[HSE06 hybrid DFT] I-42d AgAlTe2(110) on P-4m2 CdZnTe2(112) [zincblende (110)], fit 2 (remark: not checked against measurements): valence band offset of AgAlTe2 with respect to CdZnTe2 = -0.03 eV, conduction band offset of AgAlTe2 with respect to CdZnTe2 = 0.40 eV
[r2SCAN+rVV10 with dielectric-dependent hybrid r2SCAN band edges] cubic zinc sulfide (110)/cubic copper(I) bromide (110) (remark: not checked against measurements): valence band offset of ZnS with respect to CuBr = -0.99 eV, conduction band offset of ZnS with respect to CuBr = 0.29 eV
[r2SCAN+rVV10 with HSE06 band edges] Fm-3m RaF2(110) on F-43m BeSe(110): valence band offset of RaF2 with respect to BeSe = -1.59 eV, conduction band offset of RaF2 with respect to BeSe = 2.88 eV
[HSE06 hybrid DFT] cubic cadmium telluride (110)/tetragonal InGaSb2(112) [zincblende (110)], fit 2 (remark: not checked against measurements): valence band offset of CdTe with respect to InGaSb2 = -0.83 eV, conduction band offset of CdTe with respect to InGaSb2 = 0.35 eV
[r2SCAN+rVV10 with HSE06 band edges] cubic cadmium telluride (110)/cubic beryllium telluride (110): valence band offset of CdTe with respect to BeTe = -0.17 eV, conduction band offset of CdTe with respect to BeTe = -1.27 eV
[r2SCAN+rVV10] tetragonal HgCdTe2(100) [zincblende (110)]/cubic silver iodide (110), fit 2 (remark: not checked against measurements): valence band offset of HgCdTe2 with respect to AgI = 0.36 eV, conduction band offset of HgCdTe2 with respect to AgI = -1.14 eV
[r2SCAN+rVV10 with HSE06 band edges] R-3m CaGa2As2(10-14) on Fm-3m AgCl(100): valence band offset of CaGa2As2 with respect to AgCl = 2.72 eV, conduction band offset of CaGa2As2 with respect to AgCl = 0.76 eV
[r2SCAN+rVV10 with HSE06 band edges] R3m BaTiO3(11-20) on I4/mmm Sr2TiO4(001): valence band offset of BaTiO3 with respect to Sr2TiO4 = -1.19 eV, conduction band offset of BaTiO3 with respect to Sr2TiO4 = -1.06 eV
[r2SCAN+rVV10 with HSE06 band edges] Ia-3 Mg3P2(110) on R-3m KTbS2(10-14) (remark: 4f levels left out): valence band offset of Mg3P2 with respect to KTbS2 = 1.04 eV, conduction band offset of Mg3P2 with respect to KTbS2 = 0.13 eV
[r2SCAN+rVV10 with HSE06 band edges] tetragonal lanthanum copper oxyselenide (101)/tetragonal Ca3BN3(110): valence band offset of LaCuOSe with respect to Ca3BN3 = -0.19 eV, conduction band offset of LaCuOSe with respect to Ca3BN3 = 1.15 eV
[r2SCAN+rVV10 with HSE06 band edges] I4/mmm Ca4As2O(001) on Fd-3m MgSc2S4(100): valence band offset of Ca4As2O with respect to MgSc2S4 = 1.79 eV, conduction band offset of Ca4As2O with respect to MgSc2S4 = 1.04 eV
[r2SCAN+rVV10 with HSE06 band edges] Fm-3m RbH(110) on P21/m HfS3(001): valence band offset of RbH with respect to HfS3 = 1.31 eV, conduction band offset of RbH with respect to HfS3 = 3.27 eV
[r2SCAN+rVV10 with HSE06 band edges] cubic aluminum phosphide (100)/tetragonal zirconia(001): valence band offset of AlP with respect to ZrO2 = 3.07 eV, conduction band offset of AlP with respect to ZrO2 = -0.36 eV
[r2SCAN+rVV10 with dielectric-dependent hybrid r2SCAN band edges] tetragonal InGaSb2(100) [zincblende (110)]/cubic indium antimonide (110) (remark: not checked against measurements): valence band offset of InGaSb2 with respect to InSb = 0.05 eV, conduction band offset of InGaSb2 with respect to InSb = 0.04 eV
[r2SCAN+rVV10 with HSE06 band edges] cubic gallium phosphide (111)B/trigonal thulium oxysulfide (0001) (remark: 4f levels left out): valence band offset of GaP with respect to Tm2O2S = 1.32 eV, conduction band offset of GaP with respect to Tm2O2S = -0.60 eV
[r2SCAN+rVV10 with dielectric-dependent hybrid r2SCAN band edges] cubic SiGe(110)/tetragonal Si3Ge(112) [diamond structure (110)] (remark: not checked against measurements): valence band offset of SiGe with respect to Si3Ge = 0.19 eV, conduction band offset of SiGe with respect to Si3Ge = 0.40 eV
[r2SCAN+rVV10 with HSE06 band edges] tetragonal BaAl2Te4(100)/tetragonal barium molybdate (101): valence band offset of BaAl2Te4 with respect to BaMoO4 = 2.57 eV, conduction band offset of BaAl2Te4 with respect to BaMoO4 = -0.94 eV
[r2SCAN+rVV10 with HSE06 band edges] orthorhombic BiGaO3(010)/4H silicon carbide (11-20): valence band offset of BiGaO3 with respect to SiC = -1.10 eV, conduction band offset of BiGaO3 with respect to SiC = -1.30 eV
[r2SCAN+rVV10 with HSE06 band edges] cubic aluminum phosphide (110)/cubic magnesium scandium sulfide (110): valence band offset of AlP with respect to MgSc2S4 = 1.32 eV, conduction band offset of AlP with respect to MgSc2S4 = 0.98 eV
[r2SCAN+rVV10 with HSE06 band edges] hexagonal gallium nitride (0001)A/trigonal zirconium disulfide (0001): valence band offset of GaN with respect to ZrS2 = -1.47 eV, conduction band offset of GaN with respect to ZrS2 = 0.06 eV
[r2SCAN+rVV10 with dielectric-dependent hybrid r2SCAN band edges] cubic aluminum arsenide (110)/tetragonal InGaP2(112) [zincblende (110)] (remark: not checked against measurements): valence band offset of AlAs with respect to InGaP2 = -0.26 eV, conduction band offset of AlAs with respect to InGaP2 = 0.08 eV
[r2SCAN+rVV10 with HSE06 band edges] hexagonal silicon nitride (10-10)/rhombohedral GST124(0001): valence band offset of Si3N4 with respect to GeSb2Te4 = -1.86 eV
[r2SCAN+rVV10 with HSE06 band edges] hexagonal barium aluminate (0001)/hexagonal aluminum nitride (10-10): valence band offset of BaAl2O4 with respect to AlN = -1.08 eV, conduction band offset of BaAl2O4 with respect to AlN = -1.09 eV
[r2SCAN+rVV10 with HSE06 band edges] tetragonal zinc diphosphide (001)/trigonal neodymium oxyselenide (0001) (remark: 4f levels left out): valence band offset of ZnP2 with respect to Nd2O2Se = 0.48 eV, conduction band offset of ZnP2 with respect to Nd2O2Se = -0.38 eV